Compound; Space group; Functional; Result
SrAu₇In₂Si₂; C2/m, monoclinic; r²SCAN; "ħω_p 4.37 eV; v_F,rms 6.57 ×10⁵ m/s; ρ_0λ product 18.3 ×10⁻¹⁶ Ω m²; lowest Drude plasma frequency 3.47 eV; largest principal plasma frequency 5.26 eV; ρλ along the most favorable axis 13.5 ×10⁻¹⁶ Ω m²"
Rb₃Li₂VF₉; C2/m, monoclinic; r²SCAN+U; "DOS effective mass m_d* of the conduction band 18 m0; effective density of states in the conduction band at 300 K 1.9e+21 cm^-3; energy offset of the next same-spin conduction band 0.00 eV; separation between E_c↑ and E_c↓ 0.72 eV; valence band DOS mass 14 m0; N_v at 300 K 1.3e+21 cm^-3"
PaCuP₂; I4/mmm, tetragonal; r²SCAN; "interband imaginary permittivity ε″ at 0.5 eV 55; interband imaginary permittivity ε″ at 0.75 eV 27; interband imaginary permittivity ε″ at 1 eV 22; interband imaginary permittivity ε″ at 1.25 eV 16; interband imaginary permittivity ε″ at 1.5 eV 18; interband imaginary permittivity ε″ at 2 eV 22"
Sc4Mg3Au; P4/mmm; r²SCAN; "interband imaginary permittivity ε″ at 3 eV 7.2; interband imaginary permittivity ε″ at 5 eV 8.3"